Computed values

* MgCdZnSe3 (magnesium cadmium zinc selenide) in P63mc, at 3 GPa: SCAN0 calculated minimum vertical band gap 3.170 eV, median optical transition energy E_med 7.776 eV